compound  case  functional  remark  shortest bond length Co-H [Å]  longest bond length Co-H [Å]  shortest bond length Co-Co [Å]  longest bond length Co-Co [Å]
clean (0001) surface of cobalt  surface Co atom (bonded to 2 H and 9 Co; 0.1 Å above the adsorbate-free surface's top heavy atom) beside reacted CoCp2 (split into C10H8Co (on Co) and 2 × H (on Co)), θ = 1.19 nm⁻²  r²SCAN+rVV10  other products may be lower  1.73  1.75  2.45  2.47